Simulation summary

Formula & Space group & Method & Electron DOS mass mde [m0] & CB effective density of states at 300 K [cm^-3] & Energy separation to the next conduction band of the same spin [eV] & Effective hole mass [m0] & Valence band DOS mass [m0] & Effective density of states in the valence band at 300 K [cm^-3] \\
\hline
Cs2NaAgF6 & Fm-3m & r²SCAN & 4.4 & 2.3e+20 & 0.08 & 11 & 10 & 8.4e+20 \\